Task: estimate the r2SCAN+U result for O3-sodium chromium oxide.
Answer: mass density 4.37 g/cm³ and energy above the convex hull of competing phases -162 meV atom⁻¹

Task: estimate the r2SCAN+rVV10 result for ordered GeSe0.8S0.2 [R3m].
Answer: mass density 5.26 g/cm³, energy above the convex hull of competing phases 66 meV atom⁻¹ and cohesive energy 3.61 eV/atom

Task: estimate the r2SCAN+rVV10 result for BaAl2Te4 [P4/nbm].
Answer: mass density 4.75 g/cm³, energy above the convex hull of competing phases -70 meV atom⁻¹ and cohesive energy 3.88 eV/atom

Task: estimate the r2SCAN+rVV10 result for YIn2Sn [P4/mmm].
Answer: mass density 7.36 g/cm³, energy above the convex hull of competing phases 9 meV atom⁻¹, cohesive energy 3.81 eV/atom and density of states at the Fermi level 0.45 per eV per atom